Q: What does CCSD(T)//ωB97X-D3(BJ) give for the gas-phase EI fragmentation pathway CH2SiH3 + e⁻ → SiH3CH + H⁺ + 2e⁻ (parent molecule: silylmethyl radical) (remark: not checked against measurements)?
A: The Eth (thermochemical, 0 K) is 17.99 eV.

Q: What does ωB97M-V//ωB97X-D3(BJ) give for the O⁻ + SI2⁺ ion-pair channel of gas-phase SOI2 under electron impact (remark: not checked against measurements)?
A: The Eth (thermochemical, 0 K) is 11.03 eV.

Q: What does r²SCAN-D4//ωB97X-D3(BJ) give for the gas-phase dissociative ionization e⁻ + Si(SiH3)2 → Si(SiH3)⁺ + SiH3 + 2 e⁻ (remark: not checked against measurements)?
A: The Eth (thermochemical, 0 K) is 10.42 eV.

Task: estimate the CCSD(T)//ωB97X-D3(BJ) result for the Cl⁻ + SbFCl⁺ ion-pair channel of gas-phase SbFCl2 under electron impact (remark: not checked against measurements).
Answer: Eth (thermochemical, 0 K) 8.37 eV

Task: estimate the PBE0-D3(BJ)//ωB97X-D3(BJ) result for Cl⁻ production by DEA to gas-phase TaOCl3 with TaOCl2 as the neutral fragment (remark: not checked against measurements).
Answer: Eth (thermochemical, 0 K) 1.33 eV

Task: estimate the r²SCAN-D4//ωB97X-D3(BJ) result for the F⁻ + XeF⁺ ion-pair channel of gas-phase XeF2 under electron impact (remark: not checked against measurements).
Answer: Eth (thermochemical, 0 K) 9.76 eV

Q: What does PBE0-D3(BJ)//ωB97X-D3(BJ) give for the gas-phase dissociative electron attachment e⁻ + PH2(OMe) → PH(OMe)⁻ + H (remark: not checked against measurements)?
A: The Eth (thermochemical, 0 K) is 2.42 eV.

Task: estimate the PBE0-D3(BJ)//ωB97X-D3(BJ) result for the gas-phase dissociative ionization e⁻ + GaH2(SiMe3) → GaH2⁺ + SiMe3 + 2 e⁻ (remark: not checked against measurements).
Answer: Eth (thermochemical, 0 K) 9.90 eV

Task: estimate the PBE0-D3(BJ)//ωB97X-D3(BJ) result for the gas-phase dissociative ionization e⁻ + AlMe(NiPr2) → Al(NiPr2)⁺ + CH3 + 2 e⁻ (remark: not checked against measurements).
Answer: Eth (thermochemical, 0 K) 8.96 eV

Task: estimate the ωB97M-V//ωB97X-D3(BJ) result for the gas-phase dissociative ionization e⁻ + SiMe3(CH2Ph) → SiMe2(CH2Ph)⁺ (rearranged) + CH3 + 2 e⁻ (remark: not checked against measurements).
Answer: Eth (thermochemical, 0 K) 9.67 eV

Task: estimate the ωB97M-V//ωB97X-D3(BJ) result for the gas-phase EI fragmentation pathway Cl2O + e⁻ → ClO + Cl⁺ + 2e⁻ (remark: not checked against measurements).
Answer: Eth (thermochemical, 0 K) 14.44 eV

Q: What does r²SCAN-D4//ωB97X-D3(BJ) give for Cl⁻ production by DEA to gas-phase CH2(SiCl3)2 with SiCl3CH2SiCl2 as the neutral fragment (parent molecule: bis(trichlorosilyl)methane) (remark: not checked against measurements)?
A: The Eth (thermochemical, 0 K) is 1.07 eV.

Task: estimate the ωB97M-V//ωB97X-D3(BJ) result for the gas-phase dissociative ionization e⁻ + InCl2(StBu) → InCl(StBu) + Cl⁺ + 2 e⁻ (remark: not checked against measurements).
Answer: Eth (thermochemical, 0 K) 16.84 eV

Task: estimate the PBE0-D3(BJ)//ωB97X-D3(BJ) result for the gas-phase EI fragmentation pathway GeHI2 + e⁻ → GeHI + I⁺ + 2e⁻ (remark: not checked against measurements).
Answer: Eth (thermochemical, 0 K) 11.95 eV

Q: What does ωB97M-V//ωB97X-D3(BJ) give for the gas-phase dissociative electron attachment e⁻ + AuMe(PF3) → AuMe⁻ + PF3 (remark: not checked against measurements)?
A: The Eth (thermochemical, 0 K) is 0.87 eV.

Task: estimate the ωB97M-V//ωB97X-D3(BJ) result for the gas-phase dissociative ionization e⁻ + WCl5(OiPr) → WCl4(OiPr) + Cl⁺ + 2 e⁻ (remark: not checked against measurements).
Answer: Eth (thermochemical, 0 K) 15.04 eV

Task: estimate the B2GP-PLYP-D3(BJ)//ωB97X-D3(BJ) result for the gas-phase dissociative electron attachment e⁻ + GeMe2(SiH3) → GeMe2 + SiH3⁻ (remark: not checked against measurements; a structure keeps a stray imaginary mode).
Answer: Eth (thermochemical, 0 K) 0.71 eV

Task: estimate the CCSD(T)//ωB97X-D3(BJ) result for Br⁻ production by DEA to gas-phase SbHBr2 with SbHBr as the neutral fragment (remark: not checked against measurements).
Answer: Eth (thermochemical, 0 K) -0.58 eV

Q: What does r²SCAN-D4//ωB97X-D3(BJ) give for the gas-phase dissociative ionization e⁻ + ZnCl(dmp) → ZnCl⁺ + dmp + 2 e⁻ (dmp: 3-dimethylaminopropyl) (remark: not checked against measurements)?
A: The Eth (thermochemical, 0 K) is 12.52 eV.

Task: estimate the PBE0-D3(BJ)//ωB97X-D3(BJ) result for the gas-phase dissociative electron attachment e⁻ + Hf(iPr)(OMe)3 → Hf(iPr)(OMe)2⁻ + OCH3 (remark: not checked against measurements).
Answer: Eth (thermochemical, 0 K) 4.88 eV

Task: estimate the CCSD(T)//ωB97X-D3(BJ) result for the gas-phase ion-pair formation e⁻ + MoO(NH2) → MoO⁺ + NH2⁻ + e⁻ (remark: not checked against measurements; some of this molecule's thresholds have a large triples correction; a ground state's spin is unsure).
Answer: Eth (thermochemical, 0 K) 10.74 eV

Q: What does CCSD(T)//ωB97X-D3(BJ) give for electron ionization of gaseous Ir(C2H4)(CO) with neutral loss of Ir(C2H4) to leave CO⁺ and 2 free electrons (remark: not checked against measurements)?
A: The Eth (thermochemical, 0 K) is 16.25 eV.

Q: What does ωB97M-V//ωB97X-D3(BJ) give for the gas-phase dissociative ionization e⁻ + GaMe(OH)2 → GaMe(OH)⁺ + OH + 2 e⁻ (remark: not checked against measurements)?
A: The Eth (thermochemical, 0 K) is 11.14 eV.

Task: estimate the B2GP-PLYP-D3(BJ)//ωB97X-D3(BJ) result for the gas-phase ion-pair formation e⁻ + Ga(C5Me5)Me → Ga(C5Me5)⁺ + CH3⁻ + e⁻ (remark: not checked against measurements; a structure keeps a stray imaginary mode).
Answer: Eth (thermochemical, 0 K) 7.54 eV